Calculated properties

MACE-MPA-0 (machine-learned potential) run on ordered In₀.₂₅Ga₀.₅Al₀.₂₅Sb [Pmm2], neutral Sb-site vacancy (next to 2 Al and 2 Ga), 32-atom supercell, elemental reference states (remark: doubtful) finished: ΔE_f = 2.73 eV